Simulation summary

Tersoff (force field) predicts that Si2C3 (I-4m2) (+2.4% strain applied along the [001] axis) has a volume of 10 Å³ per atom.

DFT (r2SCAN) predicts that MoCo2B4 (Immm) (-3% uniaxial strain along [001]) has a density of states within about 0.2 eV of the Fermi level of 0.248 states/eV per atom, an energy relative to the unstrained cell of 13.95 meV/atom and a uniaxial stress, positive in tension of -18.68 GPa.

PET-OMAD-S (machine-learned potential) gives Al3GaO6 (Cm) (+1.5% biaxial strain in the (010) plane) a volume of 10 Å³ per atom.

DFT (PBE) gives antifluorite Na2O ((110) biaxial strain, ε∥ = +2.4%, ε⊥ = 0) a calculated smallest direct gap of 1.818 eV.